Simulation summary

## monoclinic Fe$_{3}$RuPt$_{8}$ [#12]
AM05 results
remark: not the ground state; doubtful: it includes the strain energy of another functional's geometry
energy of mixing from RuPt2 and FePt2 in the I4/mmm structure: 4.448 meV/atom